DFT results

Task: estimate the r²SCAN+rVV10 result for Pm-3m YPd3(110) covered by Pm-3m NiAl(110).
Answer: work of separation (WoS) 3.65 J/m^2, d_min (film–substrate) 2.43 Å and contact potential difference 0.467 eV

Q: What does r²SCAN+rVV10 with HSE06 band edges give for P-3m1 Co2AlSi2(11-20) on P63mc CdS(11-20) (remark: this method failed a lab check: a barrier's change between two metals on one substrate)?
A: The n-type Schottky barrier height is -0.114 eV and the p-type Schottky barrier height is 2.31 eV.